compound & symmetry & case & functional & remark & result \\
\hline
trigonal WMo$_{3}$S$_{4}$Se$_{4}$ & P3m1 & phosphorus at the selenium position (PSe) (site 4 of 4), 25% P & DFT (LDA) & doubtful & net spin magnetisation per cell 0.000 Bohr magnetons; highest spin magnetic moment among all atomic sites 0.000 Bohr magnetons \\
monoclinic AlBN$_{2}$ & Pm & neutral aluminum monovacancy (VAl), 32-atom cell & mBJ & - & net spin magnetisation per cell 1 Bohr magnetons; highest spin magnetic moment among all atomic sites 0.282 Bohr magnetons \\
trigonal GST-147 & - & titanium at the antimony position (TiSb) (site 2 of 2), 1 in 12 & rev-vdW-DF2 & - & net spin magnetisation per cell 0.966 Bohr magnetons; highest spin magnetic moment among all atomic sites 0.781 Bohr magnetons \\
hexagonal Mo$_{3}$VS$_{8}$ & P$\bar{6}$m2 & bromine at the sulfur position (Br$_{S}$) (site 2 of 4), 12.5% Br & DFT-PBEsol & - & net spin magnetisation per cell 0.000 Bohr magnetons; highest spin magnetic moment among all atomic sites 0.000 Bohr magnetons \\
trigonal Si$_{6}$CN$_{7}$ & P3 & far pair & DFT-PBEsol & doubtful: the moment doesn't fit the electron count, so bands are partly filled on this k-mesh & net spin magnetisation per cell 1.5 Bohr magnetons; highest spin magnetic moment among all atomic sites 0.356 Bohr magnetons \\
orthorhombic Na$_{2}$NiO$_{2}$ & Immm & neutral sodium antisite on the nickel site (NaNi), 35-atom cell & DFT-r2SCAN & - & net spin magnetisation per cell 1 Bohr magnetons; highest spin magnetic moment among all atomic sites 0.207 Bohr magnetons \\
cubic ordered CdTe$_{0.75}$Se$_{0.25}$ & P$\bar{4}$3m & neutral cadmium interstitial (Cd$_{i}$), 32-atom cell & DFT-r2SCAN & doubtful & net spin magnetisation per cell 0.250 Bohr magnetons; highest spin magnetic moment among all atomic sites 0.069 Bohr magnetons \\
tetragonal YSc$_{2}$InN$_{4}$ & I4/mmm & carbon at the nitrogen position (CN) (next to 1 In, 4 Sc and 1 Y), 1 in 16 & DFT-PBEsol & doubtful & net spin magnetisation per cell 0.261 Bohr magnetons; highest spin magnetic moment among all atomic sites 0.050 Bohr magnetons \\
monoclinic Li$_{2}$GaAlO$_{4}$ & C2/m & zinc at the gallium position (ZnGa), 1 in 4 & DFT-PBE & - & net spin magnetisation per cell 1 Bohr magnetons; highest spin magnetic moment among all atomic sites 0.133 Bohr magnetons \\
alpha-silicon nitride & - & neutral nitrogen monovacancy (VN) (site 3 of 4), 28-atom cell & DFT-PBE & doubtful & net spin magnetisation per cell 0.499 Bohr magnetons; highest spin magnetic moment among all atomic sites 0.091 Bohr magnetons \\
rhombohedral Cu$_{2}$InAlO$_{4}$ & R$\bar{3}$m & neutral indium monovacancy (VIn), 32-atom cell & DFT-PBEsol & - & net spin magnetisation per cell 3 Bohr magnetons; highest spin magnetic moment among all atomic sites 0.218 Bohr magnetons \\
rhombohedral GaAlPAs & R3m & neutral arsenic monovacancy (VAs), 28-atom cell & DFT-PBEsol & - & net spin magnetisation per cell 1 Bohr magnetons; highest spin magnetic moment among all atomic sites 0.132 Bohr magnetons \\
cubic CdZnIn$_{4}$O$_{8}$ & F$\bar{4}$3m & nitrogen at the oxygen position (NO) (next to 1 Cd and 3 In), 6.25% N & DFT-PBEsol & - & net spin magnetisation per cell 0.999 Bohr magnetons; highest spin magnetic moment among all atomic sites 0.411 Bohr magnetons \\
tetragonal Ga$_{2}$NAs & P$\bar{4}$m2 & neutral gallium antisite on the arsenic site (GaAs), 32-atom cell & PBE+D3(BJ) & doubtful: the moment doesn't fit the electron count, so bands are partly filled on this k-mesh & net spin magnetisation per cell 0.740 Bohr magnetons; highest spin magnetic moment among all atomic sites 0.162 Bohr magnetons \\
Na2CO3 & C2/m & B substituting for C, 12.5% B & DFT (LDA) & - & net spin magnetisation per cell 0.989 Bohr magnetons; highest spin magnetic moment among all atomic sites 0.301 Bohr magnetons \\
rhombohedral ordered SnS$_{1.25}$Se$_{0.75}$ & R3m & niobium at the tin position (NbSn) (next to 3 S and 3 Se), 1 in 8 & DFT-r2SCAN & - & net spin magnetisation per cell 0.999 Bohr magnetons; highest spin magnetic moment among all atomic sites 0.594 Bohr magnetons \\
hexagonal WMoS$_{2}$Te$_{2}$ & P$\bar{6}$m2 & neutral sulfur monovacancy (VS), 24-atom cell & PBE+D3(BJ) & doubtful & net spin magnetisation per cell 0.272 Bohr magnetons; highest spin magnetic moment among all atomic sites 0.071 Bohr magnetons \\
trigonal ordered Ge$_{0.25}$Si$_{0.75}$ & P3m1 & neutral germanium monovacancy (VGe) (site 4 of 4), 48-atom cell & r2SCAN+rVV10 & doubtful: the moment doesn't fit the electron count, so bands are partly filled on this k-mesh & net spin magnetisation per cell 0.750 Bohr magnetons; highest spin magnetic moment among all atomic sites 0.170 Bohr magnetons \\
YSc2Al2N5 & C2/m & neutral H interstitial, 30-atom cell & DFT-r2SCAN & doubtful & net spin magnetisation per cell 1 Bohr magnetons \\
trigonal SnSi$_{5}$C$_{6}$ & P3m1 & neutral silicon monovacancy (VSi) (site 5 of 5), 36-atom cell & PBE+D3(BJ) & doubtful: the moment doesn't fit the electron count, so bands are partly filled on this k-mesh & net spin magnetisation per cell 1.309 Bohr magnetons; highest spin magnetic moment among all atomic sites 0.276 Bohr magnetons \\
tetragonal KNa$_{2}$AsO$_{4}$ & I$\bar{4}$2m & silicon at the arsenic position (SiAs), 1 in 4 & SCAN & - & net spin magnetisation per cell 1 Bohr magnetons; highest spin magnetic moment among all atomic sites 0.215 Bohr magnetons \\
tetragonal Ba$_{2}$ZrSnO$_{6}$ & P4/mmm & bismuth at the zirconium position (BiZr), 1 in 4 & DFT-r2SCAN & doubtful: the moment doesn't fit the electron count, so bands are partly filled on this k-mesh & net spin magnetisation per cell 0.779 Bohr magnetons; highest spin magnetic moment among all atomic sites 0.163 Bohr magnetons \\
monoclinic ScInAl$_{4}$N$_{6}$ & Cm & lead at the aluminum position (PbAl) (site 2 of 2), 1 in 12 & revPBE & - & net spin magnetisation per cell 0.926 Bohr magnetons; highest spin magnetic moment among all atomic sites 0.138 Bohr magnetons \\
rhombohedral Sc$_{2}$InAl$_{2}$N$_{5}$ & R$\bar{3}$m & neutral indium monovacancy (VIn), 40-atom cell & DFT-PBEsol & doubtful & net spin magnetisation per cell 1.068 Bohr magnetons \\
trigonal InGa$_{3}$TeSe$_{3}$ & P3m1 & cadmium at the indium position (CdIn), 1 in 4 & DFT-HSE06 & doubtful & net spin magnetisation per cell 0.000 Bohr magnetons; highest spin magnetic moment among all atomic sites 0.000 Bohr magnetons \\
monoclinic Ge$_{2}$SiN$_{4}$ & Cc & neutral silicon monovacancy (VSi), 28-atom cell & DFT-r2SCAN & - & net spin magnetisation per cell 4 Bohr magnetons; highest spin magnetic moment among all atomic sites 0.566 Bohr magnetons \\
monoclinic potassium lutetium sulfide & C2/m & bismuth at the sulfur position (BiS), under -1.5% of biaxial strain in the (10-10) plane, 1 in 18 & DFT-PBEsol & - & net spin magnetisation per cell 1 Bohr magnetons; highest spin magnetic moment among all atomic sites 0.281 Bohr magnetons \\
rhombohedral KPt$_{2}$Se$_{3}$ & R$\bar{3}$m & neutral potassium monovacancy (VK), 24-atom cell & LAK & doubtful: the moment doesn't fit the electron count, so bands are partly filled on this k-mesh & net spin magnetisation per cell 0.710 Bohr magnetons; highest spin magnetic moment among all atomic sites 0.053 Bohr magnetons \\
C & Fd-3m & neutral C interstitial, 32-atom cell & DFT-PBEsol & - & net spin magnetisation per cell 2 Bohr magnetons; highest spin magnetic moment among all atomic sites 0.279 Bohr magnetons \\
tetragonal iron(II) selenide & P4/nmm & antimony at the selenium position (SbSe), 25% Sb & HSEsol & doubtful: the cells may be in different spin or electronic states, so their differences needn't come from the stated change & net spin magnetisation per cell 9.91 Bohr magnetons; highest spin magnetic moment among all atomic sites 2.650 Bohr magnetons \\
layered LiCoO2 & R-3m & neutral H interstitial, 28-atom cell & WC & - & net spin magnetisation per cell 1 Bohr magnetons; highest spin magnetic moment among all atomic sites 0.260 Bohr magnetons \\
orthorhombic Li$_{2}$PdO$_{2}$ & Immm & nitrogen at the oxygen position (NO), 6.25% N & DFT-PBEsol & - & net spin magnetisation per cell 1 Bohr magnetons; highest spin magnetic moment among all atomic sites 0.466 Bohr magnetons \\